Task: estimate the r2SCAN ΔSCF on r2SCAN+rVV10 geometries result for a C atom (bonded to H, 2 C and Zr; one of 5 alike) of intact adsorbed ZrCp(NMe2)3 on amorphous Si3N4 (NH2: 4.3 nm⁻², NH: 4.3 nm⁻²) (adsorbate coverage of 0.86 per nm²) (remark: not checked against measurements; one small patch, and a learned potential made the glass; the surface is metastable, as it has a lower form; partly dissociated, with a bond stretched by over 18%; a bond of the surface opens).
Answer: core-level C 1s binding-energy shift (relative to C bonded to H, 2 C and Zr in gaseous ZrCp(NMe2)3) -0.31 eV, initial-state part of the C 1s shift (relative to C bonded to H, 2 C and Zr in gaseous ZrCp(NMe2)3) 0.51 eV and final-state (screening) part of the C 1s shift (relative to C bonded to H, 2 C and Zr in gaseous ZrCp(NMe2)3) -0.82 eV

Task: estimate the PBEsol on r2SCAN+rVV10 geometries result for a t-HfO2 (100) slab in vacuum (P42/nmc, 8 cation layers) (indices for (a, b, c) = (3.6, 3.6, 5.2) Å, 4 H2O(ads) per 37 Å² on each side) (remark: not checked against measurements; it may have no barrier to the lower form; some molecules are loosely bound and turn easily; sensitive to the arrangement of H; only metastable).
Answer: magnitude of the vacuum potential step across the slab 0.53 eV

Task: estimate the B2GP-PLYP-D3(BJ)//ωB97X-D3(BJ) result for the gas-phase dissociative ionization e⁻ + Cu(CO)2 → Cu(CO) + CO⁺ + 2 e⁻ (remark: not checked against measurements).
Answer: 0 K thermochemical threshold energy 15.26 eV

Q: What does DFT-r2SCAN give for an O vacancy with added SH near the interface of amorphous HfO2 on amorphous In2O3 (0.6 Å into the amorphous In2O3 from interface 1) (remark: one site in one model; the passivant doesn't stay bonded at the defect; not checked against measurements)?
A: The binding energy (positive if bound) relative to a free SH radical, charge +1 before and after is 2.93 eV.

Q: What does ωB97M-V//ωB97X-D3(BJ) give for gaseous InEtCl (name: chloro(ethyl)indium)?
A: The root-mean-square (RMS) radius of the orbital occupied by the extra electron in the geometry-optimized anion is 2.2 angstrom.

Task: estimate the HSE06 on r2SCAN geometries result for an O atom (bonded to 2 In and 2 Zn; to 2 In and 1 Zn without the defect; 3.02 Å from the defect) at interstitial H (charge +1; as a hydroxyl; nearest metals Zn at 2.5 Å, Zn at 2.5 Å, Zn at 2.5 Å, In at 2.6 Å and In at 2.7 Å) in non-crystalline In–Ga–Zn oxide with [In]:[Ga]:[Zn] = 2:1:2 (remark: such values missed their lab check; a learned potential made the glass; the structure isn't a minimum in HSE06).
Answer: ¹⁷O NMR quadrupolar coupling parameter C_Q -3.08 MHz

Q: What does HISS give for a vacancy of Zn in InGaZnO4 (P2/m) (with its cations ordered, net spin 1 μB at charge -1 and 0 μB at charge -2) (remark: one charge is never the lowest (negative U); such values missed their lab check)?
A: The E(q = -1, Req of q = -2) − E(q = -1, Req of q = -1) is 1.18 eV, the Huang-Rhys parameter for charge state -1, from the relaxed geometry of charge state -2 is 34, the ħΩ (charge -1, -1/-2 configuration coordinate) is 30 meV, the E(q = -2, Req of q = -1) − E(q = -2, Req of q = -2) is 1.32 eV, the Huang-Rhys parameter for charge state -2, from the relaxed geometry of charge state -1 is 34 and the ħΩ (charge -2, -1/-2 configuration coordinate) is 35 meV.

Q: What does r2SCAN+rVV10 give for a single In adatom on Ru(0001) (remark: this method missed its lab check on metal adatoms)?
A: The adsorption energy relative to the free atom (negative = bound) is -3.522 eV.

Q: What does PBEsol on r2SCAN+rVV10 geometries give for Ba-doped anatase TiO2 with 1 Ba substituting for Ti and 1 oxygen vacancy per 8 formula units (lowest in energy of the configurations sampled, Cm structure relaxed to zero stress, undistorted anatase axes a ≤ b) (remark: this method missed its lab check; the anatase cell is probably only metastable; the anatase cell is partly reconstructed; functionals give different space groups)?
A: The ε∞ along a is 6.13, the high-frequency dielectric constant along b is 5.24 and the optical permittivity ε∞ along c is 5.37.

Task: estimate the r2SCAN ΔSCF on HSE06 geometries result for a Si atom (bonded to 3 C at 1.98 to 2.00 Å; 0.0 Å from the defect's centre; 0.5 Å into the 4H-SiC from the interface at the Si face (0001) of 4H-SiC) at a Si dangling bond (backed by three C) (charge -1; 0.5 Å into the 4H-SiC from the interface at the Si face (0001) of 4H-SiC) in a stack of polar-face SiO2/4H-SiC interface model 2 (remark: atoms' shifts narrowly missed their lab check; one small model of the interface; the frozen core made Si's shifts 12% too large in test molecules).
Answer: Si 2p core-level shift relative to the same atom in the defect-free structure -2.03 eV

Task: estimate the r2SCAN ΔSCF on r2SCAN+rVV10 geometries result for a surface O atom (bonded to 2 Si, and to Hf of the adsorbate; 0.7 Å below the adsorbate-free surface's top heavy atom) beside intact adsorbed Hf(MeCp)2Me(OMe) on dried a-SiO2 with strained, exposed Si atoms and 1.4 free OH groups per nm² (adsorbate coverage of 0.69 per nm²) (remark: its lab check passed, but had no case like this; one small patch, and a learned potential made the glass; the surface is metastable, as it has a lower form).
Answer: O 1s core-level binding energy (CLBE, from the surface's pre-adsorption vacuum level, aligned to one measured peak) 536.89 eV, ΔEB(O 1s) relative to the substrate line -1.28 eV, O 1s core-level shift excluding final-state screening, relative to the same line of the substrate -0.44 eV and final-state relaxation term in BE(O 1s) − BE(substrate O 1s) -0.84 eV

Task: estimate the B2GP-PLYP-D3(BJ)//ωB97X-D3(BJ) result for ion-pair production in the gas phase (e + Rh(O)H2 → Rh(O)H⁺ + H⁻ + e) (remark: not checked against measurements).
Answer: 0 K thermochemical threshold energy 11.08 eV

Task: estimate the DFT-r2SCAN result for an In atom (bonded to 5 O; 3.88 Å from the defect) at interstitial H (charge +1; as a hydroxyl; nearest metals In at 2.6 Å, In at 2.8 Å, In at 2.9 Å, In at 3.0 Å and Ga at 3.1 Å) in non-crystalline In–Ga–Zn oxide with [In]:[Ga]:[Zn] = 2:2:1 (remark: such values missed their lab check, which had only other elements; a learned potential made the glass).
Answer: C_Q (e²qQ/h) of ¹¹⁵In -204 MHz and EFG asymmetry parameter η 0.80

Q: What does rev-vdW-DF2 give for the Ge_Nb defect 0.7 Å beneath the Si-terminated (10-12) surface of NbSi2 (Ge moves off-site on relaxation) (remark: this method missed its lab check on pure metals; a host atom moved far off its site)?
A: The substitutional energy of Ge at the Nb site (μ_Ge and μ_Nb from the pure solids) is 1.87 eV and the E_seg (vs. equivalent site 4.1 Å deep, negative when this site is preferred) is -2.41 eV.

Task: estimate the HSE06 (partly with r2SCAN force constants) + T-matrix and Boltzmann transport result for Ge replacing In (Ge(In)) in wurtzite indium nitride (q = +1, defect density 1×10²⁰ cm⁻³, without phonon-carrier scattering, orientational average) (remark: the same calculation in r2SCAN missed its lab check on dopants that give free carriers; the defect's scattering is probably a little low).
Answer: kL (T = 300 K, boundary scattering length 20 nm) 10.5 W/m-K, kL (T = 300 K, boundary scattering length 100 nm) 23.7 W/m-K and kL (T = 300 K, boundary scattering length 1000 nm) 47.0 W/m-K

Task: estimate the CCSD(T)//ωB97X-D3(BJ) result for the gas-phase dissociative ionization e⁻ + CoCp → Co + Cp⁺ + 2 e⁻ (remark: not checked against measurements).
Answer: 0 K thermochemical threshold energy 11.87 eV

Task: estimate the RPBE result for interfacial Co in the Cu(111)/Ti-TiN(111) coincidence interface (Ti-terminated TiN) (Γ = 1/0.66 atoms/nm², 4:3 interface supercell, twisted by 30°, TiN lattice strained -2.4% and -2.4%) (remark: not checked against measurements; an idealized interface, with no sites tried inside the TiN).
Answer: solute binding energy at the most stable site relative to a substitutional site in bulk Cu, negative if bound -0.38 eV

Task: estimate the DFT-PBEsol result for HfAu (P4/nmm, no. 129) (r2SCAN-optimized geometry).
Answer: G/A (ballistic) across (001) 0.396 ×10¹⁵ S/m², G/A (ballistic) across (100) 0.584 ×10¹⁵ S/m², G/A (ballistic) across (110) 0.558 ×10¹⁵ S/m², G/A (ballistic) across (101) 0.559 ×10¹⁵ S/m² and G/A (ballistic) across (111) 0.542 ×10¹⁵ S/m²

Q: What does rev-vdW-DF2 give for SiCl* + H* → HCl* + Si* on Cu(111) (remark: not checked against measurements)?
A: The reaction energy relative to isolated adsorbed species, without coadsorbate interactions is 1.38 eV.

Task: estimate the PBE0-D3(BJ)//ωB97X-D3(BJ) result for gaseous SiH2ClI (name: chloroiodosilane).
Answer: vertical IP 9.86 eV and adiabatic ionization energy 9.64 eV

Q: What does DFT-PBEsol give for the band of the bend of GeH bonded to Ge and Si (the lower in wavenumber of 2 such; one mode per cell) at the reacting site after the step GeH3* → GeH* + H2(g) (at the two atoms of one dimer (Ge-GeH3 and Ge-H)) on Si(001)-(2×1) surface terminated with hydrogen except at the reaction site (lateral cell size 2.4 nm²) (remark: not checked against measurements; the product may have lower forms)?
A: The IR intensity per cell with the field normal to the surface is 0.3 km/mol.

Task: estimate the rev-vdW-DF2 result for an isolated Cu adatom on the bare TiC(100) surface (remark: the same calculation in r2SCAN+rVV10 missed its lab check on barriers).
Answer: adatom migration barrier for hopping in the most favorable direction 0.224 eV

Task: estimate the scalar-relativistic ωB97M-V result for an isolated pair of neutral Si and V atoms (lowest electronic state found, head-on collision, by centre-of-mass energy) (remark: not checked against measurements).
Answer: minimum interatomic separation R_min in a collision at 1000 eV 0.440 angstrom and minimum interatomic separation R_min in a collision at 3000 eV 0.288 angstrom

Task: estimate the rev-vdW-DF2 result for the reaction MoCp(CO)2(NO)(g) + 14/5 CH3OH(g) → Mo(s) + 3/5 CpH(g) + 29/5 HCHO(g) + HCN(g) (remark: this method missed its lab check, putting depositions too far uphill).
Answer: ΔEel for the reaction 5.30 eV, reaction free energy ΔG(T = 200 °C, pi = 1 bar for each gas) 2.16 eV, reaction free energy ΔG(T = 300 °C, pi = 1 bar for each gas) 1.62 eV and reaction free energy ΔG(T = 400 °C, pi = 1 bar for each gas) 1.09 eV